{"formula": "the reaction NH2NH* → NHNH* + H* on Rh(100)", "xc": "rev-vdW-DF2", "nitrogen-hydrogen distance in the activated complex (bond being broken) [angstrom]": 1.39, "abs(ν_imag) at the TS, rigid slab [cm^-1]": 1109, "total net Bader charge of the adsorbed species in the TS geometry [e]": -0.31, "ZPE(TS) − ZPE(reactant state) [eV]": -0.18}
{"formula": "Mo(NH3)(PF3)5* → Mo(NH2)(PF3)5* + H* on the Mo/N-terminated β-Mo2N(001) surface", "xc": "rev-vdW-DF2", "nitrogen-hydrogen distance in the activated complex (bond being broken) [angstrom]": 1.43, "abs(ν_imag) at the TS, rigid slab [cm^-1]": 1321, "total net Bader charge of the adsorbed species in the TS geometry [e]": -0.65, "ZPE(TS) − ZPE(reactant state) [eV]": -0.19}
{"formula": "decomposition of NH3* to NH2* + H* on the (10-15) surface of ruthenium precovered with ethylbenzene at 1.8 molecules per square nanometer", "case": "1.69 nm² cell, PhEt: ethylbenzene", "xc": "rev-vdW-DF2", "nitrogen-hydrogen distance in the activated complex (bond being broken) [angstrom]": 1.53, "abs(ν_imag) at the TS, rigid slab [cm^-1]": 1062, "total net Bader charge of the adsorbed species in the TS geometry [e]": -0.28, "ZPE(TS) − ZPE(reactant state) [eV]": -0.27}
{"formula": "the reaction Ta((CH3)3CN)(N(CH3)2)3(NH3)* → Ta((CH3)3CN)(HN(CH3)2)(N(CH3)2)2(NH2)* on N-terminated ε-TaN(10-11)", "xc": "rev-vdW-DF2", "remark": "further bonds break past the saddle", "nitrogen-hydrogen distance in the activated complex (bond being broken) [angstrom]": 1.28, "N-H bond length in the transition state (forming bond) [angstrom]": 1.33, "abs(ν_imag) at the TS, rigid slab [cm^-1]": 1195, "total net Bader charge of the adsorbed species in the TS geometry [e]": -0.21, "ZPE(TS) − ZPE(reactant state) [eV]": -0.17}